At the r²SCAN+U+rVV10 level, Cl₆CoCs₂K (Immm) shows a density-of-states mass of conduction electrons of 9.8 m₀, a conduction-band effective DOS at 300 K of 7.6e+20 cm⁻³, an energy separation to the next conduction band of the same spin of 0.45 eV, a hole effective mass of 4.2 m₀, an effective hole mass for density of states calculations of 8.7 m₀ and an effective density of states in the valence band at 300 K of 6.5e+20 cm⁻³.
According to r²SCAN, MgAl(HPO₄)(PO₄)·2H₂O (P2₁) has a me* of 0.52 m₀.
According to r²SCAN shifted to the HSE06 gap, ClF₄Rb (C2/c) has a refractive index extrapolated to infinite wavelength of 1.62, a high-frequency dielectric constant ε∞ of 2.61, a refractive index at a wavelength of 589 nm of 1.64, a static electronic birefringence of 0.189, a birefringence value (Δn) at λ = 589 nm of 0.204 and an Abbe number of 34.
At the r²SCAN+rVV10 level, Cl₉Cs₃Mg₂Tl (P-3m1) shows a Mg–Cl nearest-neighbor distance of 2.50 Å, a Tl–Cl nearest-neighbor distance of 2.76 Å and a Cs–Cl nearest-neighbor distance of 3.65 Å.
According to r²SCAN, Cu₃RuZn₄ (P4/mmm) has a width of the hyperbolic frequency range of 0.00 eV and a mean imaginary dielectric constant ε₂ due to interband transitions at wavelengths of 800 to 2500 nm of 41.
According to r²SCAN+rVV10, La₈P₃SSe₄ (R-3m) has a width of the hyperbolic frequency range of 0.00 eV and a mean imaginary dielectric constant ε₂ due to interband transitions at wavelengths of 800 to 2500 nm of 6.8.
At the r²SCAN level, CaCu₂Ga₂Sc (P-3m1) shows a bulk modulus B of 72 GPa.
According to r²SCAN, Rh₅Sc (Cmmm) (remark: metallic, and in good metals electrons carry most of the heat) has a K/μ of 1.98, a longitudinal sound velocity vL of 5.92 km/s, a transverse sound velocity of 3.25 km/s, a vm of 3.62 km/s, a Debye temperature TD of 442 K and a κph,min of 1.2 W/m·K.
According to r²SCAN, In₆MgNi₆ (Immm) has an average Bader volume of Mg of 6.5 Å³, an average Bader volume of Ni of 13.9 Å³ and an average Bader volume of In of 19.7 Å³.
According to r²SCAN+rVV10 shifted to the HSE06 gap, C₅H₉N₅S (P2₁/c) has a refractive index extrapolated to infinite wavelength of 1.84, a high-frequency dielectric constant ε∞ of 3.39, a refractive index at a wavelength of 589 nm of 1.89, a static electronic birefringence of 0.214, a birefringence value (Δn) at λ = 589 nm of 0.243 and an Abbe number of 24.
At the r²SCAN level, Al₃CuGd (I4mm) shows a net magnetic moment μ of 0.00 Bohr magnetons per atom.
At the r²SCAN level, CrMnRuSb (F-43m) shows a volume-normalized absorption cross section of a small nanosphere in water (400–700 nm) of 9.3 μm²/μm³ and a volume-normalized absorption cross section of a small nanosphere in water (700–1350 nm) of 3.8 μm²/μm³.
According to r²SCAN+rVV10 shifted to the HSE06 gap, Ba₂CeP₄Th (P2/m) has a calculated absorption onset energy minus bandgap of 0.11 eV, an energy at which direct absorption first reaches 10 per micrometre of 1.12 eV, a direct optical absorption coefficient α at λ = 589 nm of 31 per μm and an ideal solar cell efficiency η (thickness L = 0.5 μm, direct absorption) of 26.9 %.
At the r²SCAN+rVV10 level, CsP₂Se₇Y (C2) shows a calculated band gap of 1.56 eV.
According to r²SCAN+rVV10, CsRbSnCl6 (P312) has a me* of 1.30 m₀.
At the r²SCAN level, Ag₄Cu₃ (I4mm) shows a Fermi-level density of states of 0.27 per eV per atom.